Calculated properties

With PBEsol, we obtain for CsPbBr2I (P4/mmm) (ε_[110] = +0.8%, uniaxial) an E_strained − E_unstrained of 0.135 meV atom⁻¹ and a uniaxial tensile stress (negative in compression) of 0.138 GPa.
With PET-MAD-S 1.6+D3(BJ) (machine-learned potential), we obtain for ordered In0.625Ga0.375Se0.75S0.25 (P3m1) (ε_[0001] = -0.8%, uniaxial) an E_strained − E_unstrained of 0.226 meV atom⁻¹ and a uniaxial tensile stress (negative in compression) of -0.344 GPa.
Calculations on cubic indium germanate ((001) biaxial strain, ε_∥ = +3.6%, ε_⊥ = 0) with PBEsol yield an E_strained − E_unstrained of 38.26 meV atom⁻¹ and a half-trace of the in-plane stress tensor (compression negative) of 15.28 GPa.
With PBE, we obtain for Ba2BiTaO6 (R-3) (+2% biaxial strain parallel to (0001)) an E_strained − E_unstrained of 8.405 meV atom⁻¹ and a half-trace of the in-plane stress tensor (compression negative) of 4.228 GPa.